Simulation summary

RPBE//rev-vdW-DF2 run on CHCHCHCHCH_ad → CHCHCCHCH_ad + H_ad on δ-Ni₂Si (100) (Ni-terminated, axes b < a < c) (remark: not checked against measurements) finished: surface reaction energy ΔE, each adsorbate in its own cell = -0.02 eV
optB88-vdW//rev-vdW-DF2 run on elementary step SiFI₂* + * → SiFI* + I* on NbSi₂(10-12) with Si termination (remark: not checked against measurements) finished: surface reaction energy ΔE, each adsorbate in its own cell = -0.37 eV
PBE0-D3(BJ) on r2SCAN+rVV10 geometries run on vitreous Al₂O₃, reaction Al-O + HCl → Al-Cl + H-O of one molecule with one Al-O bond, breaking one 1.77 Å bond, chosen for its low saddle-point energy, between an attacked Al with 4 O ligands and a leaving O linking 3 Al at 91° and 138° to the bond (remark: the same calculation in r2SCAN+rVV10 missed its lab check on reaction energies; a learned potential made the glass; other bonds change too; the search is unsure in glasses with a metal; the molecule falls apart with next to no barrier; the attacked bond doesn't fully break) finished: reaction energy ΔE referenced to the isolated molecule and the bare glass, negative if favorable = -0.30 eV
ωB97M-V//r2SCAN+rVV10 run on amorphous Si₂N₂O surface model with NH₂, OH and NH groups at respective areal densities of 1.7, 3.4 and 3.4 nm⁻², reaction OH* + aniline → NHPh* + H2O, lateral cell area: 1.18 nm² (remark: not checked against measurements; its edge-sharing tetrahedra may be unusually reactive; one patch of a glass that a learned potential made; the slab has a lower form) finished: E(adsorbed products) − E(separated reactants) = -0.41 eV, net reaction energy with reactants and products at infinite separation = 0.07 eV, desorption energy of the gaseous by-product = 0.47 eV